First-principles data

## ordered PdPtSi0.5Ge1.5 (I4mm, tetragonal)
rSCAN results
remark: doubtful: it includes the strain energy of another functional's geometry
E_mix (ref. Pd4SiGe3 and Pt4SiGe3, both I4mm): 4.038 meV atom⁻¹